Compound; System; Theory; Remark; Result
clean copper (110) surface; butanethiol adsorbed, cell footprint 1.08 nm²; transition-state theory on rev-vdW-DF2//r2SCAN+rVV10; this method missed its lab check on desorption; "Arrhenius parameter Ea of molecular desorption at 250 °C 0.98 eV; decadic logarithm of the molecular desorption rate constant in s⁻¹ at 150 °C 5.7; decadic logarithm of the molecular desorption rate constant in s⁻¹ at 250 °C 8.0; decadic logarithm of the molecular desorption rate constant in s⁻¹ at 350 °C 9.5; decadic logarithm of the molecular desorption rate constant in s⁻¹ at 450 °C 10.5"
cubic GaAs; (V_Ga–As_Ga) defect complex, lowest formation energy configuration for each q; r²SCAN; -; "(1-/2-) CTL above the VBM 0.93 eV; pressure coefficient of ε(-1/-2) − EV 28 meV/GPa; d[EC − ε(-1/-2)]/dP 82 meV/GPa"
nitrogen substituting for oxygen in amorphous Ga2O3; O site, pre-defect bonds to Ga of 1.86/1.86/1.91 Å, EF = EC, vs. ½N2 and ½O2; DD-PBE0; "a learned potential made the glass; not checked against measurements, and a related check on crystals missed; one site in one model"; formation energy at charge -1 2.65 eV
wurtzite AlN doped with 8.33% Lu on the cation sites; (0001) thin film under -3% biaxial strain, one quasirandom Al44Lu4N48 supercell, monodomain state; GGA-PBEsol; not checked against measurements; "piezoelectric constant e33 1.12 C/m2; piezoelectric constant e31 -0.77 C/m2; piezoelectric constant e15 -0.56 C/m2; clamped-film piezoelectric coefficient e31,f -1.13 C/m2"